Computed values

DFT-PBEsol gives the (100) surface of Ga2AlP3 (Imm2) (3.9 Å film) an electron affinity of 3.84 eV.
r2SCAN+D3(BJ)-ATM gives a two-dimensional crystal of rhombohedral WS₂ (1 layer) an electron affinity of 3.97 eV.
DFT-r2SCAN gives the (010) surface plane of Cu₂GeSe₃ (Cc) (11.8 Å film) an electron affinity of 4.72 eV.
DFT-r2SCAN predicts that the (112̄0) surface plane of GaAl₂P₂As (P3m1) (3.9 Å film) has an electron affinity of 3.65 eV.